Formula	Symmetry	Case	Functional	Cell volume per atom [Å³/atom]
Pd6HfGe4	P-6m2	-	GGA-PBEsol	15.6
GeSb4Se7	P-3m1	+0.5% uniaxial strain along [1-100]	rev-vdW-DF2	26.3
Sr6TeS4Se	C2/m	under an applied pressure of 2 GPa	PET-OMat-S (machine-learned potential)	28.8
TaW5Mo	Fmm2	(001) plane strained biaxially by -1.5%	HSE06 hybrid DFT	15.7